First-principles data

Ni$_3$Cu$_5$ (#10), +1.5% biaxial strain in the (010) plane, other dimensions held / EAM (force field) / strain energy E$_s$ 5.590 meV/atom / average of the two in-plane principal stresses (tension taken as positive) 4.980 GPa
cubic diamond (carbon), -0.5% uniaxial strain along [110] / SevenNet-0 (machine-learned potential) / strain energy E$_s$ 0.311 meV/atom / applied uniaxial stress (σ > 0 for tension) -3.494 GPa
lanthanum aluminum germanide (#109), +1.5% uniaxial strain along [110] / PET-OMat-S (machine-learned potential) / strain energy E$_s$ 1.993 meV/atom / applied uniaxial stress (σ > 0 for tension) 1.733 GPa
Ti$_7$V (#187), -1% biaxial strain in the (0001) plane / MACE-MPA-0 (machine-learned potential) / strain energy E$_s$ 2.437 meV/atom / average of the two in-plane principal stresses (tension taken as positive) -2.297 GPa
Sr2HfNbO6 (I4/m, no. 87), -2.25% biaxial strain in the (100) plane / PET-OMat-S (machine-learned potential) / strain energy E$_s$ 13.09 meV/atom / average of the two in-plane principal stresses (tension taken as positive) -6.984 GPa
SiO2 (P1), -2% biaxial strain in the (001) plane / PBEsol / strain energy E$_s$ 3.905 meV/atom / average of the two in-plane principal stresses (tension taken as positive) -1.527 GPa
aluminum nitride, +1.5% uniaxial strain along [11-20] / PBEsol / strain energy E$_s$ 2.216 meV/atom / applied uniaxial stress (σ > 0 for tension) 4.576 GPa
RuNi (#166), +3% biaxial strain in the (0001) plane, other dimensions held / SevenNet-0 (machine-learned potential) / strain energy E$_s$ 39.86 meV/atom / average of the two in-plane principal stresses (tension taken as positive) 15.55 GPa
silicon (#12), +0.8% biaxial strain in the (001) plane / PBEsol / strain energy E$_s$ 1.279 meV/atom / average of the two in-plane principal stresses (tension taken as positive) 1.229 GPa
cubic calcium titanate, -1% biaxial strain in the (001) plane / PBE / strain energy E$_s$ 2.977 meV/atom / average of the two in-plane principal stresses (tension taken as positive) -3.972 GPa
Ag$_2$ZnC$_4$N$_4$S$_4$ (#15), +0.75% uniaxial strain along [100] / PET-OMat-S (machine-learned potential) / strain energy E$_s$ 0.076 meV/atom / applied uniaxial stress (σ > 0 for tension) 0.175 GPa
In$_2$ScGaO$_6$ (#146), -2.4% uniaxial strain along [11-20], other dimensions held / PBE (remark: doubtful) / strain energy E$_s$ 6.809 meV/atom